- the gas-phase ion-pair formation e⁻ + MnCl → Mn⁺ + Cl⁻ + e⁻: r2SCAN-D4//ωB97X-D3(BJ) (remark: not checked against measurements) thermochemical threshold energy at 0 K 7.48 eV